First-principles data

DFT (r2SCAN) gives ordered KBr0.2I0.8 (I4/mmm) a theoretical density of 3.022 g/cm3, an average nearest-neighbour interatomic distance of 3.445 Å, a unit-cell edge length a of 4.960 Å, a lattice parameter c of 34.97 Å and an average nearest-neighbor distance at the 6-coordinate K site of 3.505 Å.
DFT-PBEsol gives HfZrRu2Sb2 (P-4m2) a bulk modulus of 153 GPa.